bond scission of adsorbed CH3CNHC that gives CH3CNC* and H* on ruthenium (0001) by RPBE//rev-vdW-DF2 -> intrinsic activation energy of the surface step, from the adsorbed reactant 1.13 eV